compound  symmetry  system  functional  result
MgPtTeO6  P42nm  at 300 K  r2SCAN  cubic forces at classical thermal displacements percent of harmonic 13; four phonon percent of heat carrying phonons scattering 6; tunnelling percent of conductivity 1
InMg2BiO6  R3  at T = 600 K  r2SCAN  cubic forces at classical thermal displacements percent of harmonic 22; four phonon percent of heat carrying phonons scattering 6; tunnelling percent of conductivity 8
In5As3S3  Pmm2  at T = 600 K  r2SCAN+rVV10  cubic forces at classical thermal displacements percent of harmonic 27; four phonon percent of heat carrying phonons scattering 41; tunnelling percent of conductivity 8
ZnCdMg30O32  P4/mmm  at T = 600 K  r2SCAN  cubic forces at classical thermal displacements percent of harmonic 17; four phonon percent of heat carrying phonons scattering 7
delta-Al3Pd2  -  at T = 600 K  r2SCAN  cubic forces at classical thermal displacements percent of harmonic 25; four phonon percent of heat carrying phonons scattering 9; tunnelling percent of conductivity 3
CaV(BO3)2  P-1  at 600 K  r2SCAN+U  cubic forces at classical thermal displacements percent of harmonic 20; four phonon percent of heat carrying phonons scattering 9; tunnelling percent of conductivity 14
Zn2Ge3O8  P4_332  at T = 600 K  r2SCAN  cubic forces at classical thermal displacements percent of harmonic 18; four phonon percent of heat carrying phonons scattering 7; tunnelling percent of conductivity 14
UCu3K2S5  Cmcm  at T = 300 K  r2SCAN  cubic forces at classical thermal displacements percent of harmonic 23; four phonon percent of heat carrying phonons scattering 18; tunnelling percent of conductivity 9
Bi2TeO6  P2_1/c  at T = 300 K  r2SCAN  cubic forces at classical thermal displacements percent of harmonic 14; four phonon percent of heat carrying phonons scattering 10; tunnelling percent of conductivity 7
FeCuYBaO5  P4mm  at T = 600 K  r2SCAN+U  cubic forces at classical thermal displacements percent of harmonic 25; four phonon percent of heat carrying phonons scattering 13; tunnelling percent of conductivity 20
Cd2Sn2SbP3  C2  at 300 K  r2SCAN+rVV10  cubic forces at classical thermal displacements percent of harmonic 18; four phonon percent of heat carrying phonons scattering 15; tunnelling percent of conductivity 1
Mo3WTe2Se2S4  P3m1  at T = 600 K  r2SCAN+rVV10  cubic forces at classical thermal displacements percent of harmonic 17; four phonon percent of heat carrying phonons scattering 6; tunnelling percent of conductivity 0.00